PBEsol gives Br1 Cs1 F2 (space group R3̄m) (constrained to the RbBrF₂ lattice) a C11 of 30.64 GPa, a C12 of 31.53 GPa, a C13 of 28.76 GPa, a C33 of 26.34 GPa and a C44 of -5.49 GPa.

r²SCAN+SOC predicts that Cs1 Cu1 F6 (space group R3̄) (+1.5% equibiaxial strain in (101̄0), other strain components zero) has an average electron effective mass of 4.04 m₀.

PBEsol gives Al8 Mo3 Ti1 (space group Pm) an average volume per atom of 15.5 Å3/atom.

PET-OMat-S (machine-learned potential) gives Ga5 Ni2 Sr1 (space group Immm) a formation energy of -0.43 eV atom⁻¹.